We ran AMSET without the carriers' screening of phonons (r2SCAN's bands fitted to HSE06's, with spin-orbit coupling) on tetragonal Ga4Sb2SeSn (No. 121) and found that its intrinsic electron–polar-phonon scattering rate at 600 K is 13.2 per ps.
We ran AMSET without the carriers' screening of phonons (r2SCAN's bands fitted to HSE06's, with spin-orbit coupling) on tetragonal AuBeCuSiTe4 (No. 82) (temperature: 600, bands: hse06, carriers: electrons, doping: 19) and found that its intrinsic electron–polar-phonon scattering rate at 600 K is 31.1 per ps and its Seebeck coefficient calculated with AMSET at 600 K and an electron concentration of 10¹⁹ cm⁻³ is -302 μV K⁻¹.
When rhombohedral GeLi3Sb3Te7 (No. 146) (temperature: 600, bands: hse06, carriers: electrons, doping: 19) is calculated with AMSET without the carriers' screening of phonons (r2SCAN's bands fitted to HSE06's, with spin-orbit coupling), the intrinsic electron–polar-phonon scattering rate at 600 K is 126.5 per ps and the Seebeck coefficient calculated with AMSET at 600 K and an electron concentration of 10¹⁹ cm⁻³ is -425 μV K⁻¹.
When orthorhombic CsInSb4 (cesium indium antimonide) (No. 62) (temperature: 600, bands: hse06, carriers: electrons, doping: 19) is calculated with AMSET without the carriers' screening of phonons (r2SCAN's bands fitted to HSE06's, with spin-orbit coupling), the intrinsic electron–polar-phonon scattering rate at 600 K is 41.5 per ps and the Seebeck coefficient calculated with AMSET at 600 K and an electron concentration of 10¹⁹ cm⁻³ is -257 μV K⁻¹.
We ran AMSET without the carriers' screening of phonons (r2SCAN's bands fitted to HSE06's, with spin-orbit coupling) on RhAsSe (P213) (temperature: 600, bands: hse06, carriers: electrons, doping: 19) and found that its intrinsic electron–polar-phonon scattering rate at 600 K is 25.0 per ps and its Seebeck coefficient calculated with AMSET at 600 K and an electron concentration of 10¹⁹ cm⁻³ is -537 μV K⁻¹.
When tetragonal As2GeI2Zn2 (No. 115) (temperature: 600, bands: hse06, carriers: electrons, doping: 19) is calculated with AMSET without the carriers' screening of phonons (r2SCAN's bands fitted to HSE06's, with spin-orbit coupling), the intrinsic electron–polar-phonon scattering rate at 600 K is 127.6 per ps and the Seebeck coefficient calculated with AMSET at 600 K and an electron concentration of 10¹⁹ cm⁻³ is -369 μV K⁻¹.
When monoclinic CdZn3Sb8 (cadmium zinc antimonide) (No. 4) (temperature: 600, bands: hse06, carriers: electrons, doping: 19) is calculated with AMSET without the carriers' screening of phonons (r2SCAN's bands fitted to HSE06's, with spin-orbit coupling), the intrinsic electron–polar-phonon scattering rate at 600 K is 19.3 per ps and the Seebeck coefficient calculated with AMSET at 600 K and an electron concentration of 10¹⁹ cm⁻³ is -471 μV K⁻¹.
When rhombohedral InSbSi2Te6 (No. 146) (temperature: 600, bands: hse06, carriers: electrons, doping: 19) is calculated with AMSET without the carriers' screening of phonons (r2SCAN's bands fitted to HSE06's, with spin-orbit coupling), the intrinsic electron–polar-phonon scattering rate at 600 K is 104.8 per ps and the Seebeck coefficient calculated with AMSET at 600 K and an electron concentration of 10¹⁹ cm⁻³ is -389 μV K⁻¹.
When stannite-type CdCu2SiTe4 (temperature: 600, bands: hse06, carriers: electrons, doping: 19) is calculated with AMSET without the carriers' screening of phonons (r2SCAN's bands fitted to HSE06's, with spin-orbit coupling), the intrinsic electron–polar-phonon scattering rate at 600 K is 31.1 per ps and the Seebeck coefficient calculated with AMSET at 600 K and an electron concentration of 10¹⁹ cm⁻³ is -275 μV K⁻¹.
We ran AMSET without the carriers' screening of phonons (r2SCAN's bands fitted to HSE06's, with spin-orbit coupling) on rhombohedral MoSe6Te2W3 (No. 160) (temperature: 600, bands: hse06, carriers: electrons, doping: 19) and found that its intrinsic electron–polar-phonon scattering rate at 600 K is 7.2 per ps and its Seebeck coefficient calculated with AMSET at 600 K and an electron concentration of 10¹⁹ cm⁻³ is -425 μV K⁻¹.